Calculated properties

Within HSE06@PBE, a (11-20)-oriented zinc silicon nitride surface (space group P3m1, No. 156) (d_slab = 6.2 Å) is found to have an E_vac − E_CBM of 3.8 eV. Within PBE+D3(BJ), a 2D slab of germanium disulfide (space group P4_2/nmc, No. 137) (number of layers: 1) is found to have an E_vac − E_CBM of 4.2 eV. Within DFT (LDA), a slab cut parallel to the (110) plane of indium antimonide (~14 Å thick) is found to have an E_vac − E_CBM of 4.2 eV. The (10-10) surface of CdSn2Te3 (space group P-3m1) (7.8 Å film) was studied in WC, where its E_vac − E_CBM equals 4.0 eV. A 2D slab of antimony phosphate was studied in DFT-r2SCAN, where its E_vac − E_CBM equals 2.0 eV. A sheet of HfPtS4 (space group P2/m) (3 layers) was studied in PBE+D3(BJ) (remark: doubtful: the cells may differ in a second way, such as a distortion that only some of them made, so their differences needn't come from the stated change), where its E_vac − E_CBM equals 5.2 eV. A sheet of CdTeMoO6 (space group P-421m) (2 layers) was studied in HSE06@PBE, where its E_vac − E_CBM equals 4.3 eV. a (11-20)-oriented C2 Si1 Ti1 surface (space group P3m1, No. 156) (d_slab = 8.0 Å) was studied in DFT-r2SCAN, where its E_vac − E_CBM equals 3.3 eV. Within DFT (LDA), a (1 0 0)-oriented ordered Si1.5Ge0.5C surface (space group C2, No. 5) (d_slab = 15.2 Å) is found to have an E_vac − E_CBM of 4.9 eV. A 2D slab of ordered GeSe0.5Te0.5 (space group P2_1/m, No. 11) (thickness of 2 layers) was studied in r2SCAN+rVV10 (remark: doubtful: the cells may differ in a second way, such as a distortion that only some of them made, so their differences needn't come from the stated change), where its E_vac − E_CBM equals 3.9 eV. Within DFT-PBEsol, a (100) film of LaZnSbO (about 8 Å thick (on the ordered crystal's own axes), with Bi for the outermost Sb) is found to have an E_vac − E_CBM of 2.6 eV. A sheet of SbAsO4 was studied in DFT-PBEsol, where its E_vac − E_CBM equals 3.2 eV. Within HSE06@PBE, the (11-20) surface of MgCd2Te3 (space group P3m1) (4.7 Å film) is found to have an E_vac − E_CBM of 3.2 eV. Within DFT-HSE06, a 2D slab of Bi1 Sb1 Se1 Te2 (space group Pm, No. 6) (number of layers: 1) (remark: doubtful) is found to have an E_vac − E_CBM of 4.2 eV. Within DFT-PBEsol, a neutral Se-on-As antisite (Se_As) in a sheet of arsenic triselenide (30-atom supercell) (remark: doubtful) is found to have an E_vac − E_CBM of 4.6 eV. Within DFT-PBEsol, a (0 1 0)-oriented N2 O1 Si1 Ti1 surface (space group Cc, No. 9) (d_slab = 11.6 Å) is found to have an E_vac − E_CBM of 3.3 eV. Within HSEsol, a (1 1 0)-oriented As2 In3 P1 surface (space group C222_1, No. 20) (d_slab = 5.7 Å) is found to have an E_vac − E_CBM of 3.4 eV. Within DFT-PBE, a (11-20)-oriented Al3 As2 P1 surface (space group P3m1, No. 156) (d_slab = 8.0 Å) is found to have an E_vac − E_CBM of 4.2 eV. The (001) surface of Cu4TiS4 (space group I-42m) (21.4 Å film) was studied in DFT-PBEsol, where its E_vac − E_CBM equals 4.7 eV. a (1 0 0)-oriented Hg2 Mg1 S1 Te2 surface (space group Imm2, No. 44) (d_slab = 4.5 Å) was studied in DFT-HSE06, where its E_vac − E_CBM equals 3.9 eV. Within optB88-vdW, a 2D slab of ordered Hf0.5Zr0.5SSe (space group Cm, No. 8) (thickness of 2 layers) (remark: doubtful) is found to have an E_vac − E_CBM of 5.3 eV. Within HSE06@PBE, a (0 0 1)-oriented germanium surface (space group P4_32_12, No. 96) (d_slab = 7.1 Å, hydrogen termination) is found to have an E_vac − E_CBM of 3.5 eV. Within DFT-PBEsol, a (10-10)-oriented 2H-gallium antimonide surface (d_slab = 3.7 Å) is found to have an E_vac − E_CBM of 3.8 eV. In the lab, GaSb (F-43m) shows an electron affinity of 4.06 eV (approximate value). A 2D slab of ordered W0.5Mo0.5S2 (space group Cm, No. 8) (number of layers: 1) was studied in DFT (LDA), where its E_vac − E_CBM equals 4.1 eV. a (10-11)-oriented ilmenite cadmium titanate surface (d_slab = 13.0 Å) was studied in revPBE, where its E_vac − E_CBM equals 2.9 eV. A 2D slab of 2H-WSSe (space group P6_3mc, No. 186) (thickness of 2 layers) was studied in DFT-r2SCAN (remark: doubtful), where its E_vac − E_CBM equals 3.4 eV. a (0 1 0)-oriented Al1 B1 Ga1 In1 Sb4 surface (space group Cm, No. 8) (d_slab = 8.5 Å) was studied in DFT-PBE, where its E_vac − E_CBM equals 4.0 eV. A 2D slab of ordered AsSbSe0.5Te2.5 (space group Pm, No. 6) (number of layers: 1) was studied in DFT-HSE06 (remark: doubtful), where its E_vac − E_CBM equals 4.0 eV. Within DFT-PBE, a (0 1 0)-oriented Ge2 N2 O1 surface (space group Cc, No. 9) (d_slab = 5.4 Å) is found to have an E_vac − E_CBM of 4.4 eV. The (11-20) surface of CaSrF4 (space group R-3m) (4.0 Å film) was studied in RPBE+D3, where its E_vac − E_CBM equals 1.2 eV. Within DFT-r2SCAN, a (0 1 0)-oriented Bi1 Ge2 Sb1 Te5 surface (space group Cm, No. 8) (d_slab = 12.1 Å) is found to have an E_vac − E_CBM of 4.0 eV. Within PBE+D3(BJ), a 2D slab of 2H-tin disulfide (thickness of 4 layers) is found to have an E_vac − E_CBM of 5.2 eV. In experiments on SnS2 (P-3m1), the electron affinity is 4.24 eV.